Calculations on the (110) surface of MgSbSe2Br (C2/m) (11.3 Å film) with HSE yield a VBM depth below vacuum of 6.20 eV.
With GGA-PBEsol, we obtain for CoV₂S₄ (C2/m) a lattice parameter a of 11.73 Å, a length of lattice vector b of 3.178 Å, a c of 5.698 Å, a crystallographic density D_x of 5.017 g/cm^3, a mean NN distance of 2.269 Å and a lattice parameter β (conventional cell) of 115.7 °.
With HSEsol, we obtain for antimony at the chromium position in L12 CrPt₃ (substituted fraction x = 1/8) (remark: doubtful) a total spin magnetic moment of the cell of 23.68 Bohr magnetons.
With WC, we obtain for MnAu₄Ag (P4/mmm) (remark: not the ground state) a D(E) averaged from about 0.4 eV below to about 0.4 eV above E_F of 0.365 states/eV per atom, a spin polarization near the Fermi level of -22.49 % and a largest atomic spin magnetic moment of 4.011 Bohr magnetons.
Calculations on the (101̄0) face of Zr₃Ir₂PdAl₃ (P6̄2m) (6.2-Å-thick slab) with GGA-PBEsol yield a D(E) averaged from about 0.2 eV below to about 0.2 eV above E_F of 0.944 states/eV per atom.
Calculations on yttrium at the hafnium position in HfNbTi₃C₅ (I4mm) (substituted fraction x = 1/5) with GGA-PBEsol yield a D(E) averaged from about 0.4 eV below to about 0.4 eV above E_F of 0.223 states/eV per atom.
Calculations on a two-dimensional structure of ZrPt₂Se₅Te (Cm) (2 layers thick) with r2SCAN+rVV10 (remark: doubtful) yield an electron affinity (EA) of 4.53 eV.
With r2SCAN+rVV10, we obtain for a neutral vacant oxygen site (next to 2 Fe) in Ba₃Fe₂PbO₉ (P3̄m1) (vs. pure elements, 30 atoms/cell) (remark: doubtful: it includes the strain energy of another functional's geometry) an energy of formation of 1.52 eV.
With TM, we obtain for the (001) face of CaWF₆ (Fm3̄m) (12.6-Å-thick slab) a D(E) averaged from about 0.2 eV below to about 0.2 eV above E_F of 1.767 states/eV per atom.
With HSE, we obtain for the (001) surface of Al2MoO6 (P42/mnm) (4.3 Å film) a VBM depth below vacuum of 6.75 eV.
Calculations on RbKCuAs (Ama2) with GGA-PBEsol yield a formation enthalpy of -0.30 eV/atom.
With HSE, we obtain for WCo₅Pt₆ (Cmmm) a magnetic moment of 0.94 μ_B/atom.
Calculations on NaSr₂Pb₂B₃N₆ (Fmmm) with r²SCAN yield a crystallographic density D_x of 5.615 g/cm^3, a mean NN distance of 1.811 Å, a lattice parameter a of 7.563 Å, a length of lattice vector b of 10.63 Å, a c of 10.73 Å and an avg. distance from Sr to its 6 NNs of 2.696 Å.
Calculations on selenium at the bromine position (site 2 of 3) in CsRbLi₂Br₄ (Amm2) (substituted fraction x = 1/16) with GGA-PBEsol yield a computed largest energy gap near the Fermi level of 3.240 eV and a computed E_gap (HOMO-LUMO) of 0.302 eV.
With MS1, we obtain for mercury at the indium position (site 6 of 7) in In₇AlPSb₇ (Pm) (Hg doping level: 14.3%) a D(E) averaged from about 0.4 eV below to about 0.4 eV above E_F of 0.374 states/eV per atom.
Calculations on cobalt at the iron position in V₃Fe (Pm3̄n) (substituted fraction x = 1/8) with r²SCAN yield a D(E) averaged from about 0.4 eV below to about 0.4 eV above E_F of 0.774 states/eV per atom.
With optB88-vdW, we obtain for the (010) face of La₂RhSn₄ (Amm2) (4.6-Å-thick slab) (remark: doubtful: it includes the strain energy of another functional's geometry) a specific surface energy of 0.93 J m-2.
With HISS, we obtain for Ti₄AlN₃ MAX phase a computed E_gap (HOMO-LUMO) of 0.000 eV.
Calculations on lead at the barium position in cubic double perovskite Ba₂ZnReO₆ (substituted fraction x = 1/8) with r2SCAN-L (remark: doubtful: it includes the strain energy of another functional's geometry) yield a substitutional energy of 4.41 eV.
With vdW-DF2, we obtain for Rh8Al (I4/mmm) a D(E) averaged from about 0.2 eV below to about 0.2 eV above E_F of 1.506 states/eV per atom.
With r²SCAN, we obtain for PtPd₂Au (R3̄m) a lattice parameter a of 2.796 Å, a c of 27.66 Å, a crystallographic density D_x of 16.09 g/cm^3, a mean NN distance of 2.786 Å and a minimum atomic pair distance r_min of 2.783 Å.
Calculations on aluminum at the platinum position in Fe₂CoPt (P6̄m2) (Al doping level: 25%) with WC yield a D(E) averaged from about 0.4 eV below to about 0.4 eV above E_F of 1.120 states/eV per atom, a spin polarization near the Fermi level of -45.22 %, a total spin magnetic moment of the cell of 27.62 Bohr magnetons and a largest atomic spin magnetic moment of 2.599 Bohr magnetons.
Calculations on YNi₂Ga (R3̄m) with MACE-MPA-0 (machine-learned potential) yield a lowest Γ-point phonon frequency excluding acoustic modes (imaginary reported as negative) of 91.63 cm^-1.
With HSE, we obtain for the (110) face of NaSrAs (F4̄3m) (12.6-Å-thick slab) a mean NN distance of 3.060 Å, an extent of the slab's atomic coordinates along the surface normal of 10.12 Å and a minimum atomic pair distance r_min of 3.033 Å.